With r2SCAN+rVV10, we obtain for the MoSi2 (101)–Cd (0001) interface a work of separation (WoS) of 1.52 J/m2, a work of adhesion (capped at twice the metal surface energy) of 0.92 J/m2, a θc of 0 ° and an interlayer distance at the interface of 2.27 angstrom.
With r2SCAN, we obtain for Si (001) with a Hf2Si overlayer an areal energy density of the interface of 1.19 J/m2.
Calculations on monoclinic LuNbO4 (010) covered by B2 VTc (111) with r2SCAN+rVV10 yield a smallest cross-interface atomic separation of 1.83 angstrom and an interface dipole potential step ΔV of -0.20 eV.
Calculations on ZnO (10-10) with a RuO2 overlayer with r2SCAN yield an areal energy density of the interface of 0.92 J/m2.
Calculations on the half-Heusler ZrCoBi (110)/cubic K2O (110) heterointerface with r2SCAN+rVV10 with HSE06 band edges yield a VBM of the film relative to the substrate of 2.68 eV and a CBM of the film relative to the substrate of 0.76 eV.
With r2SCAN+rVV10 with HSE06 band edges, we obtain for a bilayer with PtSeTe on top of ZrSSe (remark: unreliable, as it has next to no gap; this method failed a lab check: barrier for holes) a VBM of the bottom layer relative to the top layer of -1.209 eV.
Calculations on rhombohedral LaAlO3 (01-12) covered by tetragonal CaO2 (001) with r2SCAN+rVV10 yield a smallest cross-interface atomic separation of 2.07 angstrom.
With r2SCAN+rVV10, we obtain for Al3Sc(111) on Ta2Si(112) (CuAl2 structure) a work of separation (WoS) of 3.18 J/m2, a work of adhesion (capped at twice the metal surface energy) of 3.00 J/m2, a θc of 0 ° and an interlayer distance at the interface of 2.05 angstrom.
With r2SCAN+rVV10, we obtain for orthorhombic CaAg (010) covered by tetragonal ZrSiS (001) a work of interfacial separation of 1.19 J/m2, a smallest cross-interface atomic separation of 2.68 angstrom and a Φ(film) − Φ(substrate) of 2.08 eV.
With HSE06 + SOC, we obtain for the Ge–Hg0.125Zn0.875S0.0625Se0.9375 heterointerface on a (110) GaAs substrate (remark: this method failed a lab check: barrier for electrons) a CBM of the second layer relative to the first layer of -0.118 eV.
Calculations on the KNbO3–LaSc0.5Y0.5O3 heterointerface on a (001) LaScO3 substrate with a dielectric-dependent hybrid + SOC yield a VBM of the first layer relative to the second layer of 0.337 eV, a calculated Eg(first layer) of 2.785 eV and a calculated Eg(second layer) of 6.657 eV.
Calculations on HfPd3 on AlN(0001) with r2SCAN yield an areal energy density of the interface of 2.24 J/m2.
With r2SCAN+rVV10, we obtain for cubic Gd3Ga5O12 (110) covered by monoclinic Nb2Se3 (10-1) (remark: this method failed a lab check: work of separation) a work of interfacial separation of 0.86 J/m2.
With r2SCAN+rVV10 with HSE06 band edges, we obtain for orthorhombic Ru5Si3 (100)/tetragonal ZrO2 (001) (remark: this method failed a lab check: a barrier's change between two metals on one substrate) a Schottky barrier height for electrons of 1.48 eV and a Schottky barrier height for holes of 4.21 eV.
Calculations on amorphous SiO2/largely crystalline HfO2 with an oxide layer of 75% Ca and 25% In with r2SCAN with HSE06's opening (remark: a learned potential made the glass) yield a calculated slab band-gap energy of 4.506 eV.
With r2SCAN+rVV10, we obtain for the Ti-terminated CaTiO3 (010)–Zn (0001) interface an interlayer distance at the interface of 2.35 angstrom.
With r2SCAN+rVV10 with HSE06 band edges, we obtain for FeB-type ZrGe (010)/orthorhombic YAlO3 (001) (remark: this method failed a lab check: a barrier's change between two metals on one substrate) a Schottky barrier height for electrons of 2.91 eV and a Schottky barrier height for holes of 4.45 eV.
Calculations on the zinc blende-structured BN (110)–Cr (110) interface with r2SCAN+rVV10 with HSE06 band edges yield a Schottky barrier height for electrons of 2.85 eV.
Calculations on Pm-3m HoMg(100) on Pm-3m ScAl3(100) with r2SCAN+rVV10 yield a work of interfacial separation of 2.57 J/m2, a smallest cross-interface atomic separation of 2.93 angstrom and a Φ(film) − Φ(substrate) of -1.36 eV.
With r2SCAN+rVV10 with HSE06 band edges, we obtain for the cubic InSb (110)/orthorhombic LaInO3 (100) heterointerface a VBM of the film relative to the substrate of 2.79 eV and a CBM of the film relative to the substrate of -1.47 eV.
With r2SCAN+rVV10, we obtain for Fd-3m LaRu2(111) on P63mc BeO(0001)A (remark: this method failed a lab check: work of separation) a work of interfacial separation of 2.01 J/m2.
Calculations on Hf5Ga3 on SiGe(001) with r2SCAN yield an areal energy density of the interface of 0.39 J/m2.
With r2SCAN+rVV10, we obtain for the MgF2 (101)–NiAl (110) interface (remark: this method failed a lab check: a work of adhesion's change between two substrates) a work of separation (WoS) of 0.50 J/m2, a work of adhesion (capped at twice the metal surface energy) of 0.50 J/m2 and a θc of 139 °.
With r2SCAN+rVV10, we obtain for Ga(010) on SiO2(0001) (quartz structure) (remark: this method failed a lab check: a work of adhesion's change between two substrates) a work of separation (WoS) of 0.23 J/m2, a work of adhesion (capped at twice the metal surface energy) of 0.23 J/m2 and a θc of 146 °. Experimentally, Ga on SiO2 has a work of adhesion of 0.261 J/m² (303 K, liquid metal, in ultrahigh vacuum, sessile drop).
Calculations on trigonal BaMg2Sb2 (10-11) covered by monoclinic NbSb2 (20-1) with r2SCAN+rVV10 yield a smallest cross-interface atomic separation of 2.91 angstrom and an interface dipole potential step ΔV of 1.24 eV.
With r2SCAN+rVV10 with HSE06 band edges, we obtain for 1L MoS2 supported on Pb (111) (remark: this method failed a lab check: a barrier's change between two contacts, against spectra) a Schottky barrier height for electrons of 0.297 eV and a Schottky barrier height for holes of 1.781 eV.
With r2SCAN+rVV10, we obtain for orthorhombic CuTe (001) covered by fcc Al (100) a work of interfacial separation of 0.36 J/m2, a smallest cross-interface atomic separation of 2.89 angstrom and a Φ(film) − Φ(substrate) of -0.40 eV.
With HSE06 + SOC, we obtain for the In0.8125Al0.1875Sb–In0.875Al0.0625Ga0.0625Sb heterointerface on a (001) InSb substrate a CBM of the second layer relative to the first layer of -0.162 eV, a VBM of the first layer relative to the second layer of -0.049 eV, a calculated Eg(first layer) of 0.309 eV and a calculated Eg(second layer) of 0.097 eV.
With r2SCAN with HSE06 band edges, we obtain for largely disordered PdZr on an amorphous ZrO2 substrate, with 2 O/nm² at the interface (remark: a learned potential made the glass; doubtful) a Schottky barrier height for holes of 4.155 eV.
Calculations on tetragonal GeO2 (100) covered by hexagonal Ru (0001) with r2SCAN+rVV10 yield a smallest cross-interface atomic separation of 2.05 angstrom and an interface dipole potential step ΔV of -1.08 eV.
With r2SCAN+rVV10, we obtain for I4/m Hf5Te4(110) on Fm-3m MgSe(100) a smallest cross-interface atomic separation of 2.91 angstrom and an interface dipole potential step ΔV of 0.53 eV.
With r2SCAN+rVV10 with HSE06 band edges, we obtain for the trigonal La2O2S (01-11)/tetragonal BaSrTi2O6 (110) [perovskite (100)] heterointerface a VBM of the film relative to the substrate of 1.25 eV and a CBM of the film relative to the substrate of 2.03 eV.